* CsBiN (space group C2/m, no. 12), (010) facet, 8.1 Å thick film: HSE12s+SOC calculated E$_{gap}$ 0.00 eV
* YTlSeTe (space group P-6m2), (11-20) surface, 4.2 Å film: r2SCAN electron affinity 3.08 eV
* W$_{3}$S$_{4}$Te$_{2}$ (space group Cm, no. 8), 2D sheet, 1-layer: r2SCAN+D3(BJ) (remark: doubtful) ionization energy 4.78 eV
* InGa5P2As4 (space group Cm), neutral As vacancy (site 4 of 4), 36-atom cell, from the pure elements: r2SCAN (remark: doubtful) E$_{f}$ 3.58 eV
* HfZnGa6 (space group P4/mmm), neutral Hf vacancy, 32-atom cell, from the pure elements: PET-OMat-S (machine-learned potential) E$_{f}$ 1.41 eV
* TiPtSe4, In substituting for Ti in a sheet, 1 in 6: vdW-DF-cx electron work function 5.50 eV
* BaMgAg (space group Pnma, no. 62), (001) facet, 9.0 Å thick film: PBEsol surface energy γ 0.60 J/m^2
* Sc$_{2}$HfPd$_{3}$Ge$_{3}$ (space group Amm2, no. 38), (010) facet, 5.8 Å thick film: r2SCAN+D3(BJ) electronic density of states near the Fermi level (within about 0.2 eV) 0.570 states/eV per atom
* LaNiO3 (space group R-3c), Hf substituting for Ni, 25% Hf: optB88-vdW electronic density of states near the Fermi level (within about 0.4 eV) 0.214 states/eV per atom, spin polarization around the Fermi energy -2.85 %, total spin moment per cell 3.847 μB, maximum spin magnetic moment on a single atom 1.214 μB
* tau-manganese aluminum (space group P4/mmm, no. 123): HSE06 electronic density of states near the Fermi level (within about 0.4 eV) 0.396 states/eV per atom, spin polarization around the Fermi energy -46.78 %, maximum spin magnetic moment on a single atom 3.667 μB [lab value: MnAl (τ, P4/mmm): ordered moment 1.94 μB (for Mn)]
* Ba$_{2}$SrMg (space group P4mm, no. 99), (110) facet, 15.0 Å thick film: r2SCAN+SOC electronic density of states near the Fermi level (within about 0.2 eV) 1.366 states/eV per atom
* Ti$_{2}$Zn$_{5}$Sn (space group Pbam, no. 55): r2SCAN+SOC electronic density of states near the Fermi level (within about 0.4 eV) 0.402 states/eV per atom
* Ca$_{2}$Pt$_{3}$AlGe$_{4}$ (space group P$\bar{4}$m2, no. 115), neutral platinum monovacancy (VPt) (4-fold site), supercell size: 30 atoms: r2SCAN electronic density of states near the Fermi level (within about 0.4 eV) 0.376 states/eV per atom
* CaLaZn (space group I4mm, no. 107), (100) facet, 9.0 Å thick film: PBEsol surface energy γ 0.95 J/m^2
* CoNiZnGe (space group F$\bar{4}$3m, no. 216): MACE-MPA-0 (machine-learned potential) bulk modulus B 167 GPa
* BaTa2O6 (space group C2/m), (110) surface, 14.3 Å film: PBEsol ionization energy 6.67 eV
* Sc$_{2}$Rh$_{6}$B (space group Fm$\bar{3}$m, no. 225), (111) facet, 13.7 Å thick film: HSE06 electronic density of states near the Fermi level (within about 0.2 eV) 0.577 states/eV per atom
* ordered PuSe$_{0.5}$S$_{0.5}$ (space group P4/mmm, no. 123): MACE-MPA-0 (machine-learned potential) bulk modulus B 69 GPa
* ordered YSc$_{0.5}$Ga$_{0.5}$N$_{2}$ (space group C2/m, no. 12), neutral antisite yttrium on the scandium sublattice (YSc), 32-atom cell, μ$_{i}$ = μ$_{i}$(pure element): r2SCAN+SOC E$_{f}$ 0.68 eV
* As2O3, Si substituting for As (site 2 of 2) in a sheet, 1 in 8: LDA (remark: doubtful) calculated maximum bandgap in the neighbourhood of the Fermi energy 1.513 eV
* Nb$_{5}$Mo (space group P4/mmm, no. 123), (110) facet, 9.2 Å thick film: LDA electronic density of states near the Fermi level (within about 0.2 eV) 1.185 states/eV per atom
* LaHCl$_{2}$ (space group R3m, no. 160), neutral chlorine monovacancy (VCl) (site 2 of 2), supercell size: 28 atoms: rVV10 total spin moment per cell 1 μB, maximum spin magnetic moment on a single atom 0.067 μB
* dicobalt carbide (space group Pnnm, no. 58), (110) facet, 12.2 Å thick film: LDA electronic density of states near the Fermi level (within about 0.2 eV) 1.140 states/eV per atom, spin polarization around the Fermi energy -34.40 %, maximum spin magnetic moment on a single atom 0.999 μB
* YZnSn$_{2}$ (space group P4/nmm, no. 129), (100) facet, 6.5 Å thick film: r2SCAN avg. NN distance r$_{NN}$ 2.864 Å, slab thickness d between the centres of the outermost atoms 4.907 Å, shortest interatomic contact 2.610 Å